DFT results

When Cd on Ga's site next to Cd on Ga's site in wurtzite GaN (P63mc) (charge -1, spin 1/2, about Cs symmetry, nucleus: Ga with 4 N at 1.90 to 1.96 Å, 3.09 Å from the atom with the most spin) is calculated with HSE06 hybrid DFT (remark: the isotropic part lacks core polarization), the Fermi contact term for ⁶⁹Ga is -13.3 MHz and the dipolar hyperfine coupling T(⁶⁹Ga) (A∥ = A_iso + 2T) is -0.34 MHz. We ran TASK on r2SCAN+rVV10 geometries on a short-circuited TaC(110)/Hf0.5Zr0.5O2(001)/TaC(110) capacitor with a ferroelectric Pca2_1 film (NaCl-type TaC strained onto a cation-ordered film of 8 cation planes, sharp-interface monodomain model, polarization relative to the cubic CaF₂-type structure) (remark: the same calculation in HSE06 missed its lab check) and found that its n-type Schottky barrier with polarisation pointing away from the interface is 2.28 eV, its electron Schottky barrier height with polarization pointing toward the interface is 1.01 eV, its hole Schottky barrier height with polarization pointing away from the interface is 3.02 eV and its depth of the valence-band maximum below the electrode Fermi level (P toward the interface) is 4.29 eV. We ran RPBE on tantalum-site cobalt in cubic TaC (remark: not checked against measurements) and found that its isotropic elastic dipole (positive for lattice expansion) is -3.9 eV. When an ordered monolayer of the sulfonic acid C6H6O3S (R-SO3H → RSO3* + H*, R = phenyl, H* on a surface anion) on bare AlN(10-10) (2.59 molecules per nm², 2 per cell) is calculated with r2SCAN+rVV10 on rev-vdW-DF2 geometries (remark: this kind of calculation missed its lab check; such changes were mostly too negative), the work function change upon coating (vacuum level shift, no band bending) is -0.93 eV. We ran r2SCAN meta-GGA on an O atom (bonded to 1 In, 2 Ga and 1 Zn; 3.07 Å from the defect) at an O vacancy holding two H (charge +2; as one H on metal and a hydroxyl; the missing O was bonded to 1 In and 2 Ga; nearest metals Ga at 1.9 Å, In at 1.9 Å, Ga at 3.1 Å, Ga at 3.2 Å and Ga at 3.6 Å) in a-In–Ga–Zn–O with cation ratio In:Ga:Zn = 2:3:1 (remark: such values missed their lab check; a learned potential made the glass; includes a lasting rearrangement of the glass) and found that its electric quadrupole coupling constant C_Q of the O-17 nucleus is 3.68 MHz and its η_Q is 0.28. We ran RPBE//r2SCAN+rVV10 on the reaction Sc(CH3COO)3* + 3 H* (on O) → Sc vacancy holding 3 H + Sc(CH3COO)3(g) at a top Sc atom (originally bonded to 5 O) on clean Sc2O3(111) surface of the bixbyite phase (periodic surface cell, 1.67 nm² in area) (remark: not checked against measurements; a state may be metastable) and found that its etch product desorption energy is 2.24 eV. We ran ωB97X-D3(BJ) on the TS of the protolysis MoF5(g) + HCOOH(g) → Mo(HCOO)F4(g) + HF(g) (S = 1/2 pathway) and found that its breaking Mo–F bond length is 3.05 angstrom, its Mayer bond order for the Mo-F bond being cleaved is 0.11, its breaking H–O bond length is 1.89 angstrom, its Mayer bond order for the H-O bond being cleaved is 0.00, its Mo-O distance (forming bond) is 2.07 angstrom and its Mayer bond order of the forming Mo-O bond is 1.00. We ran PW6B95-D3(BJ)//ωB97X-D3(BJ) on the reaction of RhHF5 with H2 to form RhH2F4 and HF in the gas phase (remark: the same calculation in ωB97M-V missed its lab check on transition metals' reaction enthalpies; a species has a lower, rearranged form; a species is a high-lying quartet, not what would really form) and found that its enthalpy of reaction at 298 K is -77.4 kJ mol⁻¹.